DFT results

When Ru2La2MgLiSi4 (C222) (+3% equibiaxial strain in (001), other strain components zero) is calculated with PBEsol+DMFT, the largest long-lived d-shell local moment in the paramagnetic state is 0.197 Bohr magnetons, the instantaneous d-shell moment (maximum over sites) is 1.494 Bohr magnetons and the mass enhancement factor is 1.116. When pyrochlore Lu2V2O7 (Fd-3m) is calculated with PBEsol+DMFT, the largest long-lived d-shell local moment in the paramagnetic state is 0.985 Bohr magnetons and the instantaneous d-shell moment (maximum over sites) is 1.523 Bohr magnetons. We ran PBEsol+DMFT on AgNb2Te4 (P3m1) and found that its largest long-lived d-shell local moment in the paramagnetic state is 0.266 Bohr magnetons, its instantaneous d-shell moment (maximum over sites) is 1.776 Bohr magnetons and its mass enhancement factor is 1.179. We ran PBEsol+DMFT on ZrNiGe (Pnma) and found that its largest long-lived d-shell local moment in the paramagnetic state is 0.058 Bohr magnetons, its instantaneous d-shell moment (maximum over sites) is 1.014 Bohr magnetons and its mass enhancement factor is 1.172. When Cr2P2O7 (P21/c) is calculated with PBEsol+DMFT, the largest long-lived d-shell local moment in the paramagnetic state is 3.919 Bohr magnetons and the instantaneous d-shell moment (maximum over sites) is 3.960 Bohr magnetons. We ran PBEsol+DMFT on Heusler Co2FeGe ((001) biaxial strain, ε = -1%) and found that its largest long-lived d-shell local moment in the paramagnetic state is 2.521 Bohr magnetons and its instantaneous d-shell moment (maximum over sites) is 2.722 Bohr magnetons. We ran PBEsol+DMFT on Fe2Co5 (C2/m) and found that its largest long-lived d-shell local moment in the paramagnetic state is 1.554 Bohr magnetons, its instantaneous d-shell moment (maximum over sites) is 2.275 Bohr magnetons and its mass enhancement factor is 2.508. We ran PBEsol+DMFT on RhCdBr6 (R-3) and found that its largest long-lived d-shell local moment in the paramagnetic state is 0.191 Bohr magnetons, its instantaneous d-shell moment (maximum over sites) is 1.254 Bohr magnetons and its mass enhancement factor is 1.070. When V2Se3 (R-3c) is calculated with PBEsol+DMFT (remark: not the ground state), the largest long-lived d-shell local moment in the paramagnetic state is 1.279 Bohr magnetons, the instantaneous d-shell moment (maximum over sites) is 2.172 Bohr magnetons and the mass enhancement factor is 2.782. We ran PBEsol+DMFT on GaFeMnV (F-43m) and found that its largest long-lived d-shell local moment in the paramagnetic state is 0.689 Bohr magnetons, its instantaneous d-shell moment (maximum over sites) is 2.042 Bohr magnetons and its mass enhancement factor is 1.625. We ran PBEsol+DMFT on Mn2CoGa3 (P4/mmm) and found that its largest long-lived d-shell local moment in the paramagnetic state is 2.776 Bohr magnetons and its instantaneous d-shell moment (maximum over sites) is 3.126 Bohr magnetons. We ran PBEsol+DMFT on MnTiAs (P-62m) and found that its largest long-lived d-shell local moment in the paramagnetic state is 0.835 Bohr magnetons, its instantaneous d-shell moment (maximum over sites) is 2.133 Bohr magnetons and its mass enhancement factor is 1.994. We ran PBEsol+DMFT on ZnCu2Fe (P4/mmm) and found that its largest long-lived d-shell local moment in the paramagnetic state is 2.126 Bohr magnetons and its instantaneous d-shell moment (maximum over sites) is 2.490 Bohr magnetons. When Sn2NbS3Te2Se (Cm) is calculated with PBEsol+DMFT, the largest long-lived d-shell local moment in the paramagnetic state is 0.237 Bohr magnetons, the instantaneous d-shell moment (maximum over sites) is 1.689 Bohr magnetons and the mass enhancement factor is 1.107. When In5Co4Fe (P4/mmm) (+0.8% uniaxial strain parallel to [110]) is calculated with PBEsol+DMFT, the largest long-lived d-shell local moment in the paramagnetic state is 1.763 Bohr magnetons, the instantaneous d-shell moment (maximum over sites) is 2.260 Bohr magnetons and the mass enhancement factor is 2.689. We ran PBEsol+DMFT on Cu6AgNi (Pmm2) and found that its largest long-lived d-shell local moment in the paramagnetic state is 0.170 Bohr magnetons, its instantaneous d-shell moment (maximum over sites) is 0.979 Bohr magnetons and its mass enhancement factor is 1.300.